A neutral Cs vacancy in β-CsBiS2 in P21/c (32-atom cell) was studied in MS0, where its net spin moment of the cell equals 0.998 μB and its largest spin moment on one atom equals 0.117 μB.
Neutral sodium on the potassium site (Na(K)) in tetragonal KNaSmNbO5 in #129 (36-atom supercell) was studied in DFT (PBEsol), where its net spin moment of the cell equals 20 μB and its largest spin moment on one atom equals 4.993 μB.